{"formula": "beta-Ga2O3", "sg": "C2/m", "case": "vacancy of O next to a vacancy of O, charge +1, spin 1/2, on the O site with 3 Ga at a mean 1.91 Å and the O site with 3 Ga at a mean 1.87 Å, about C1 symmetry, nucleus: O with 3 Ga at 1.85 to 1.95 Å, 1.9 Å from the atom with the most spin", "xc": "HSE06", "remark": "this charge is never the stable one", "net p spin on the atom (in its PAW sphere) [electrons]": 0.027}
{"formula": "Ga1 N1", "case": "Mg_Ga-B_Ga pair, charge 0, spin 1/2, about C1 symmetry, nucleus: N with 3 Ga at 1.93 to 1.94 Å, with the most spin", "xc": "HSE06", "net p spin on the atom (in its PAW sphere) [electrons]": 0.532}